Computed values

r2SCAN+rVV10 predicts that a (010)-oriented surface of S3 Sc2 [Fddd] (5.1 Å thick film) has an ionization potential of 5.97 eV.
DFT (PBEsol) gives a (010)-oriented surface of Cd2 Mg1 S5 Zn2 [Cm] (5.9 Å thick film) an ionization potential of 5.99 eV.
r2SCAN meta-GGA predicts that an atomically thin sheet of Mo2 S1 Te3 [C2/m] (3-layer) (remark: doubtful) has an ionization potential of 5.00 eV.
DFT-LDA predicts that a sheet of CrSCl [P3m1] (3 layers) (remark: doubtful) has an ionization potential of 6.14 eV.
r2SCAN+rVV10 predicts that a (010)-oriented surface of pucherite (BiVO₄) (11.9 Å thick film) has an ionization potential of 7.66 eV.
r2SCAN meta-GGA predicts that a (001)-oriented surface of Ca1 Ge1 Mg1 [Pnma] (4.1 Å thick film) has an ionization potential of 2.60 eV.
HSE06 hybrid DFT predicts that a (010)-oriented surface of Cd1 K2 O2 [Pbcn] (12.3 Å thick film) has an ionization potential of 4.15 eV.
DFT (PBEsol) predicts that the (001) surface of DyAlO3 [Pnma] (5.2 Å film) has an ionization potential of 4.00 eV.
DFT-LDA predicts that a (0001)-oriented surface of Mg1 Ni1 O3 [R3̄] (13.5 Å thick film) has an ionization potential of 6.90 eV.
WC predicts that a (100)-oriented surface of orthorhombic CdSnO₃ (11.2 Å thick film) has an ionization potential of 6.39 eV.
r2SCAN meta-GGA gives a (112̄0)-oriented slab of F6 K1 Rh1 (thickness ~8 Å, Br replacing the outermost F atoms) an ionization potential of 6.23 eV.
optB88-vdW gives a (112̄0)-oriented surface of K1 Sc1 Se2 [R3m] (5.9 Å thick film) an ionization potential of 4.47 eV.